Formula & Symmetry & System & Method & ΔH$_{f}$ [eV/atom] & observed \\
\hline
rhombohedral Ca$_{7}$V$_{4}$O$_{17}$ & R$\bar{3}$m & - & r2SCAN & -3.02 & - \\
ilmenite-type ZnGeO$_{3}$ & R$\bar{3}$ & - & r2SCAN & -1.76 & - \\
rhombohedral BaSnI & R$\bar{3}$m & - & r2SCAN & -1.33 & - \\
monoclinic MoS$_{3}$ & P2$_{1}$/m & no spin & r2SCAN+rVV10 & -0.43 & MoS3 (phase not stated): formation enthalpy -257.3 kJ/mol, or -0.6667 eV/atom (298 K) \\
tetragonal CsAcMo$_{2}$O$_{8}$ & I4/m & - & r2SCAN & -2.65 & - \\
TlAlO2 & I-42d & - & HSE06 & -2.15 & - \\
cubic FeBe$_{3}$ & Pm$\bar{3}$m & - & PBE & -0.20 & - \\
orthorhombic CrB & Cmcm & - & PBE & -0.53 & formation enthalpy -75.4 kJ/mol (orthorhombic) \\